First-principles data

According to PBEsol (partly with r²SCAN force constants) + T-matrix and Boltzmann transport, S on O's site in bixbyite In2O3 [Ia-3] (neutral, 1e20 defects/cm³) (remark: the same calculation in r2SCAN missed its lab check) has a mean phonon-defect scattering rate (0.5 THz) of 0.023 ns⁻¹, a mean phonon-defect scattering rate (1 THz) of 0.38 ns⁻¹, a mean phonon-defect scattering rate (1.5 THz) of 2.4 ns⁻¹, a mean phonon-defect scattering rate (2 THz) of 15 ns⁻¹, a mean phonon-defect scattering rate (3 THz) of 52 ns⁻¹ and a mean phonon-defect scattering rate (4 THz) of 54 ns⁻¹.